DFT results

With RPBE ΔSCF on r2SCAN+rVV10 geometries, we obtain for an N atom (bonded to H, C and N, and to Ta of the surface) of intact adsorbed benzotriazole on clean (100) facet of the cubic polymorph of TaN (distorted structure) (adsorbed at an areal density of 0.65/nm²) (remark: its lab check passed, but had no case like this; the thin slab distorts; the surface is metastable, as it has a lower form; the slab is probably too thin, so it may be 0.4 eV off) a N 1s core-level binding energy (CLBE, Fermi-level reference, aligned to one measured peak) of 400.72 eV and a N 1s BE shift from the substrate signal of 2.27 eV.
With PBEsol ΔSCF on r2SCAN+rVV10 geometries, we obtain for an N atom (in C6H18N3Ti; bonded to 2 C and Ti, and to Cu of the surface) of the adsorbed product of the step Ti(NMe2)4 → Ti(NMe2)3* + NMe2* on clean (100) surface of copper (adsorbed at an areal density of 0.99/nm²) (remark: its lab check passed, but had no case like this; the product may have lower forms) a N 1s core-level binding energy (CLBE, Fermi-level reference, aligned to one measured peak) of 398.63 eV.
With PBEsol ΔSCF on r2SCAN+rVV10 geometries, we obtain for an N atom (in a molecule with no bond to the surface; bonded to C and W; one of 2 alike) of intact adsorbed W(NtBu)2(NMe2)2 on low-cristobalite SiO2 (101) facet terminated by single silanols at 4.9/nm² (adsorbed at an areal density of 0.61/nm²) (remark: its lab check passed, but had no case like this) a N 1s core-level binding energy (CLBE, from the surface's pre-adsorption vacuum level, aligned to one measured peak) of 402.84 eV.
With PBEsol ΔSCF on r2SCAN+rVV10 geometries, we obtain for an N atom (in C6H19AlN3; bonded to 2 C and Al, and to Hf of the surface) of reacted Al(NMe2)3 (turned into C6H19AlN3 (with H from the slab, on Hf and O)) on amorphous HfO2 with 6.7 OH per nm² (coverage 0.84 per nm²) (remark: its lab check passed, but had no case like this; one small patch, and a learned potential made the glass; other products may be lower) a N 1s core-level binding energy (CLBE, from the surface's pre-adsorption vacuum level, aligned to one measured peak) of 403.70 eV.
With PBEsol ΔSCF on r2SCAN+rVV10 geometries, we obtain for an N atom (in C5H12CuNO; bonded to 3 C and Cu) of the adsorbed product of the step Si-H* + Cu(dmap)2 → Si-Cu(dmap)* + Hdmap (dmap = 1-dimethylamino-2-propoxo) on (2×1)-reconstructed Si(100) surface with each dimer atom capped by one H (adsorbed at an areal density of 0.85/nm²) (remark: its lab check passed, but had no case like this; the product may have lower forms) a N 1s core-level binding energy (CLBE, from the surface's pre-adsorption vacuum level, aligned to one measured peak) of 404.82 eV.
With RPBE ΔSCF on r2SCAN+rVV10 geometries, we obtain for an N atom (in C2H6N; bonded to 2 C, and to Ti of the surface) of the adsorbed product of the step SiH(NMe2)3 → SiH(NMe2)2* + NMe2* on clean TiN(100) (adsorbed at an areal density of 0.86/nm²) (remark: its lab check passed, but had no case like this; the program warned about the relaxation's electronic state; the product may have lower forms) a N 1s core-level binding energy (CLBE, Fermi-level reference, aligned to one measured peak) of 397.77 eV and a N 1s BE shift from the substrate signal of 0.56 eV.
With RPBE ΔSCF on r2SCAN+rVV10 geometries, we obtain for an N atom (in C2H6N; bonded to 2 C, and to 2 Co of the surface) of the adsorbed product of the step Ti(NMe2)4 → Ti(NMe2)3* + NMe2* on clean (0001) surface of cobalt (adsorbed at an areal density of 1.19/nm²) (remark: its lab check passed, but had no case like this; the product may have lower forms) a N 1s core-level binding energy (CLBE, Fermi-level reference, aligned to one measured peak) of 398.06 eV.
With r2SCAN ΔSCF on r2SCAN+rVV10 geometries, we obtain for an N atom (in C8H24N4Ta; bonded to 2 C and Ta; N-C 1.45 to 1.46 Å, N-Ta 1.97 Å) of reacted Ta(NMe2)5 (split into C8H24N4Ta (on Ge) and C2H6N (on Ge)) on clean Ge(100)-p(2×2) with buckled dimers (adsorbed at an areal density of 0.78/nm²) (remark: its lab check passed, but had no case like this; other products may be lower) a N 1s core-level binding energy (CLBE, from the surface's pre-adsorption vacuum level, aligned to one measured peak) of 403.63 eV.
With r2SCAN ΔSCF on r2SCAN+rVV10 geometries, we obtain for an N atom (in a molecule with no bond to the surface; bonded to C and W; one of 2 alike) of intact adsorbed W(NtBu)2(NMe2)2 on β-Si3N4(0001) with 6.0 NH2 and 6.0 NH per nm² (coverage 0.67 per nm²) (remark: its lab check passed, but had no case like this) a N 1s core-level binding energy (CLBE, from the surface's pre-adsorption vacuum level, aligned to one measured peak) of 401.34 eV, a N 1s BE shift from the substrate signal of 0.92 eV, an initial-state contribution to the N 1s core-level shift relative to the substrate peak of 1.28 eV and a final-state (screening) contribution to the N 1s binding energy shift from the substrate line of -0.36 eV.
Calculations on an N atom (in C8H26HfN4; bonded to H, 2 C and Hf) of reacted Hf(NMe2)4 (turned into C8H26HfN4 (with H2 from the slab, on O)) on hydroxylated monoclinic ZrO2(001), with 7.5 bridging OH per nm² (coverage 0.93 per nm²) with HSE06 ΔSCF on r2SCAN+rVV10 geometries (remark: its lab check passed, but had no case like this; other products may be lower) yield a N 1s core-level binding energy (CLBE, from the surface's pre-adsorption vacuum level, aligned to one measured peak) of 405.40 eV.
With PBEsol ΔSCF on r2SCAN geometries, we obtain for an N atom (bonded to 2 Ti at 2.10 to 2.16 Å and 3 Zr at 2.16 to 2.26 Å; 2.4 Å from the defect's centre; 1.3 Å outside the electrode's outer plane that the polarization points towards) at a Ti vacancy (in the electrode's outer plane that the polarization points towards) in a stack of orthorhombic-phase Hf0.5Zr0.5O2 with TiN(111) top and bottom electrodes (remark: atoms' shifts narrowly missed their lab check; one small model of the interface; atoms move off their sites; the stack's own moments are left out) a N 1s core-electron binding energy (CEBE) from the Fermi level, with one-line calibration to experiment of 397.20 eV, a N 1s core-level shift relative to the mean binding energy inside the defect-free electrode of -0.12 eV, a N 1s binding energy shift due to initial-state effects, relative to the line averaged over the electrode interior before the defect is introduced of -0.25 eV and a final-state contribution to the N 1s core-level shift relative to the mean line inside the electrode without the defect of 0.13 eV.
Calculations on an N atom (in C8H20N2OTa; bonded to C and Ta) of the adsorbed product of the step O-Ta(NtBu)(NEt2)2* + H2O → O-Ta(NtBu)(NEt2)(OH)* + HNEt2 (earlier: Ta(NtBu)(NEt2)3 binds at O-H and loses NEt2 as HNEt2) on a-InGaZnO4 (6.9 OH/nm²) (adsorbed at an areal density of 0.86/nm²) with r2SCAN ΔSCF on r2SCAN+rVV10 geometries (remark: its lab check passed, but had no case like this; one small patch, and a learned potential made the glass; the surface is metastable, as it has a lower form; the product may have lower forms) yield a N 1s core-level binding energy (CLBE, from the surface's pre-adsorption vacuum level, aligned to one measured peak) of 400.83 eV.